At the ωB97X-D3(BJ) level, gaseous S2F2 (name: disulfur difluoride) shows a bond distance d(S–F) of 1.630 Å and a S-S internuclear distance of 1.894 Å.